Calculated properties

reduced-density amorphous InGaZnO<sub>4</sub> (ρ = 4.75 g cm⁻³), O atom (bonded to 1 In, 1 Ga and 1 Zn at 1.85 to 2.02 Å), no defects, quench #6; LAK on r2SCAN geometries (remark: such values missed their lab check; a learned potential made the glass); nuclear quadrupole coupling constant C_Q of ¹⁷O: 4.96 MHz
bare Rh(111) slab, C atom (bonded to H, 2 C and Mg, and to Rh of the surface) of intact adsorbed MgCp2, surface coverage 1.01 nm⁻²; PBEsol ΔSCF on r2SCAN+rVV10 geometries (remark: not checked against measurements; partly dissociated, with a bond stretched by over 18%; at best metastable, as a reacted form is lower); core-level C 1s binding-energy shift (relative to C bonded to H, 2 C and Mg in gaseous MgCp2, after adding the adsorbate-free surface's work function): -0.69 eV
gaseous Sc(SiH3)Cl2⁺, doublet, rearranged, cation of: dichloro(silyl)scandium; ωB97X-D3(BJ); Hirshfeld charge of the scandium atom: 0.72 e; Hirshfeld q<sub>min</sub>(Cl): -0.20 e; most positive Hirshfeld charge on a single Cl atom: 0.06 e; Hirshfeld spin density on Sc: 0.91; lowest Hirshfeld spin population on a single Cl atom: 0.01; maximum Hirshfeld net spin (α − β) at any one chlorine centre: 0.03
Mo(110) (clean surface), reaction Ru(tmm)(CO)3 → Ru(tmm)(CO)2* + CO* (Ru(tmm)(CO)3 = tricarbonyl(trimethylenemethane)ruthenium) at a full inhibitor layer of acetylacetone (enol) (bound by Hacac → C5H7O2* + ½ H2; 3.3 per nm²), less one molecule per cell,, A = 1.54 nm² per cell; r2SCAN+rVV10; d<sub>TS</sub>(Ru–C), reacting atoms: 2.43 angstrom; d<sub>TS</sub>(Ru–Mo), reacting atoms: 2.97 angstrom; d<sub>TS</sub>(C–Mo), reacting atoms: 2.37 angstrom
amorphous mixed oxide of indium, gallium and zinc in the atomic proportions 1:1:4, Zn atom (bonded to 4 O at 1.89 to 2.04 Å), no defects, quench #1; LAK on r2SCAN geometries (remark: such values missed their lab check; a learned potential made the glass); C_Q(⁶⁷Zn): 37.8 MHz
monoclinic O<sub>2</sub>Zr (P2<sub>1</sub>/c), S incorporated on the O sublattice, Wyckoff position 4e, coordinated by 3 Zr and 1 O at an average distance of 2.21 Å; DD-RSH-CAM; nearest-neighbour distance d<sub>NN</sub> of S (neighbour: Zr), charge 0: 2.40 angstrom; off-center distance of the S dopant, charge state 0: 0.79 angstrom; nearest-neighbour distance d<sub>NN</sub> of S (neighbour: Zr), charge -2: 2.40 angstrom; off-center distance of the S dopant, charge state -2: 1.10 angstrom
shandite-type Pb<sub>2</sub>Pd<sub>3</sub>Se<sub>2</sub>, crystal structure from r2SCAN; LAK; average Fermi velocity: 3.77 ×10⁵ m/s
tetragonal (P4mm) BaTiO<sub>3</sub>(001) sandwiched between short-circuited Au(001) electrodes, 17 cation planes thick, ending in TiO2, fcc Au strained to fit the film, abrupt single-domain model, planes counted from the interface that the polarization points away from; r2SCAN+rVV10 (remark: not checked against measurements); DOS(E<sub>F</sub>) of cation plane 7: 0.14 per eV per cation; DOS(E<sub>F</sub>) of cation plane 8: 0.0027 per eV per cation; DOS(E<sub>F</sub>) of cation plane 9: 0.30 per eV per cation; DOS(E<sub>F</sub>) of cation plane 10: 0.0056 per eV per cation; DOS(E<sub>F</sub>) of cation plane 11: 0.62 per eV per cation; DOS(E<sub>F</sub>) of cation plane 12: 0.0097 per eV per cation
Si(001) with an overlayer of SiO<sub>2</sub> (model 2), O atom (bonded to 2 Si at 1.61 to 1.66 Å with an angle of 148°; 3.4 Å from the defect's centre; 1.3 Å into the amorphous SiO2 from the interface) at a Si dangling bond (backed by three Si, a model of the Pb1 centre) (charge -1; 0.9 Å into the Si from the interface) in a stack; HSE06 ΔSCF (remark: atoms' shifts narrowly missed their lab check; one small model of the interface); oxygen 1s binding energy minus its average over the interior of the amorphous SiO<sub>2</sub> lacking the defect: -1.06 eV
surface reaction NH<sub>3</sub>* → NH<sub>2</sub>* + H* on the Si-terminated MnP-type RhSi(011) surface (axes b < a < c); r2SCAN+rVV10//rev-vdW-DF2 (remark: not checked against measurements); energy of reaction with all species adsorbed separately: -0.06 eV
SiH2 adsorbed on Co/Si-terminated CoSi(100) precovered with 12.8 Si per nm², 1.17 nm² cell; rev-vdW-DF2; total net Bader charge summed over the adsorbate atoms: 0.04 e; work-function difference between the surface with and without the adsorbate: -0.07 eV; highest harmonic wavenumber of the adsorbate: 2151 cm⁻¹
tungsten silicide WSi<sub>2</sub> (I4/mmm), C11b-type structure, tensile axis [110], uniaxial stress state; r2SCAN meta-GGA; true tensile stress at 1% strain: 4.66 GPa; true tensile stress at 2.5% strain: 11.1 GPa; true tensile stress at 5% strain: 20.1 GPa; true tensile stress at 7.5% strain: 27.2 GPa; true tensile stress at 10% strain: 32.8 GPa